DFT results

At the RPBE level, WAlB (Cmcm) (remark: not checked against measurements) shows a (ħω_p,a)² of 19.1 eV², a square of the intraband plasma energy along the b axis of 4.68 eV² and a c-axis Drude plasma energy squared of 11.1 eV².
According to PBEsol, LuPd$_2$Si$_2$ (I4/mmm) (remark: not checked against measurements) has a (ħω_p,a)² of 21.6 eV² and a c-axis Drude plasma energy squared of 47.2 eV².
According to RPBE, L12 ZrIr$_3$ (Pm$\bar{3}$m) (remark: not checked against measurements) has a squared Drude plasma energy of 35.2 eV².
According to PBEsol, Cd$_3$In (Pm$\bar{3}$m) (remark: not checked against measurements; the lattice has imaginary phonons at 295 K in one or more functionals) has a squared Drude plasma energy of 89.9 eV².
According to r2SCAN+SOC, CrB-type HfAl (remark: not checked against measurements) has a (ħω_p,a)² of 42.0 eV², a square of the intraband plasma energy along the b axis of 12.3 eV² and a c-axis Drude plasma energy squared of 13.9 eV².
At the RPBE level, YRu$_2$Si$_2$ (I4/mmm) (remark: not checked against measurements) shows a (ħω_p,a)² of 16.2 eV² and a c-axis Drude plasma energy squared of 28.0 eV².
According to PBEsol, Ta2Be (I4/mcm) (remark: not checked against measurements) has a (ħω_p,a)² of 15.4 eV² and a c-axis Drude plasma energy squared of 27.0 eV².
According to r2SCAN, Ni3Sn (Pmmn) (with the a axis shorter than b) (remark: not checked against measurements) has a (ħω_p,a)² of 23.8 eV², a square of the intraband plasma energy along the b axis of 16.8 eV² and a c-axis Drude plasma energy squared of 21.5 eV².
At the RPBE level, CaNi$_2$Si (P6$_3$/mmc) (remark: not checked against measurements) shows a (ħω_p,a)² of 39.3 eV² and a c-axis Drude plasma energy squared of 6.95 eV².
According to RPBE, fcc Ca (Fm-3m) (remark: not checked against measurements) has a squared Drude plasma energy of 19.7 eV².
According to r2SCAN+SOC, Mo (Im-3m) (remark: not checked against measurements) has a squared Drude plasma energy of 73.5 eV².
According to PBEsol, β-brass (CuZn) (Pm$\bar{3}$m) (remark: not checked against measurements) has a squared Drude plasma energy of 94.8 eV².
At the RPBE level, MnP-type NiSi (remark: not checked against measurements) shows a (ħω_p,a)² of 31.3 eV², a square of the intraband plasma energy along the b axis of 28.3 eV² and a c-axis Drude plasma energy squared of 22.1 eV².
At the r2SCAN level, PdAl$_2$ (Fm$\bar{3}$m) (remark: not checked against measurements) shows a squared Drude plasma energy of 72.9 eV².
According to PBEsol, CsCl-type MgAu (remark: not checked against measurements) has a squared Drude plasma energy of 78.0 eV².
At the RPBE level, L12 Al$_3$Zr (remark: not checked against measurements) shows a squared Drude plasma energy of 43.5 eV².
At the r2SCAN+SOC level, Sc$_3$MgRu$_2$ (P4/mmm) (remark: not checked against measurements) shows a (ħω_p,a)² of 20.6 eV² and a c-axis Drude plasma energy squared of 24.6 eV².
According to PBEsol, β-LiPb (Pm-3m) (remark: not checked against measurements; the lattice has imaginary phonons at 295 K in one or more functionals) has a squared Drude plasma energy of 86.9 eV².
At the PBEsol level, L12 Zr$_3$Al (remark: not checked against measurements) shows a squared Drude plasma energy of 14.4 eV².
At the r2SCAN level, D022 Al$_3$Hf (I4/mmm) (D0_22 structure) (remark: not checked against measurements) shows a (ħω_p,a)² of 26.5 eV² and a c-axis Drude plasma energy squared of 22.5 eV².
According to PBEsol, rock-salt YS (Fm$\bar{3}$m) (remark: not checked against measurements) has a squared Drude plasma energy of 48.5 eV².
According to r2SCAN, Heusler Cu$_2$HfAl (Fm$\bar{3}$m) (remark: not checked against measurements) has a squared Drude plasma energy of 34.0 eV².
At the RPBE level, D0a MoNi$_3$ (axes labelled so that a is shorter than b) (remark: not checked against measurements) shows a (ħω_p,a)² of 6.79 eV², a square of the intraband plasma energy along the b axis of 28.5 eV² and a c-axis Drude plasma energy squared of 5.21 eV².
According to PBEsol, hexagonal TaB$_2$ (remark: not checked against measurements) has a (ħω_p,a)² of 82.5 eV² and a c-axis Drude plasma energy squared of 88.9 eV².
According to r2SCAN, LiRuGa$_2$ (Fm$\bar{3}$m) (remark: not checked against measurements) has a squared Drude plasma energy of 45.1 eV².
According to r2SCAN+SOC, ScRu$_3$C (Pm$\bar{3}$m) (remark: not checked against measurements) has a squared Drude plasma energy of 18.5 eV².
According to RPBE, MgCu$_2$ (Fd$\bar{3}$m) (remark: not checked against measurements) has a squared Drude plasma energy of 54.4 eV².
At the RPBE level, PdAl (P2$_1$3) (remark: not checked against measurements) shows a squared Drude plasma energy of 17.6 eV².
At the r2SCAN+SOC level, PdIn (Pm$\bar{3}$m) (remark: not checked against measurements) shows a squared Drude plasma energy of 63.6 eV².
According to RPBE, LuIr3B2 (P6/mmm) (remark: not checked against measurements; the lattice has imaginary phonons at 295 K in one or more functionals) has a (ħω_p,a)² of 8.80 eV² and a c-axis Drude plasma energy squared of 39.1 eV².
According to PBEsol, bcc Nb (remark: not checked against measurements) has a squared Drude plasma energy of 88.7 eV².
At the r2SCAN level, HfCo$_2$Si$_2$ (I4/mmm) (remark: not checked against measurements) shows a (ħω_p,a)² of 14.3 eV² and a c-axis Drude plasma energy squared of 32.9 eV².